r²SCAN gives monoclinic La₃PtGa₃ [C2/m, No. 12] a density of states at the Fermi level of 0.72 per eV per atom.